Computed values

| formula | space group | case | theory | remark | work function Φ [eV] |
|---|---|---|---|---|---|
| fluorite-type AuIn2 | - | (311) facet, thickness t = 11.8 Å | DFT-HSE06 | - | 4.32 |
| Rb2TcBr2I4 | C2/m | (001) surface, 12.6 Å film | DFT-HSE06 | - | 5.67 |
| cubic Ir1 Ti1 Zn2 | F-43m | (110) facet, thickness t = 10.8 Å | DFT-HSE06 | doubtful: the cell's symmetry or starting geometry may have kept it from a lower structure | 4.42 |
| monoclinic Sn1 Te5 | P2/m | (100) facet, thickness t = 21.9 Å | r2SCAN+D3(BJ)-ATM | - | 5.26 |
| tetragonal Ag2 La3 Zn1 | P4/mmm | (110) facet, thickness t = 7.9 Å | DFT-PBEsol | - | 3.08 |
| rhombohedral Ge4 Pd3 | R-3m | (11-20) facet, thickness t = 9.8 Å | DFT-PBEsol | - | 4.67 |
| orthorhombic Ag1 Al3 Ti2 | Cmmm | (010) facet, thickness t = 12.4 Å | r2SCAN+SOC | - | 4.18 |
| Ag2 C1 Sc2 | - | (11-20)-oriented slab, thickness: approx. 10 Å, indexing: ordered cell | DFT-PBEsol | - | 3.12 |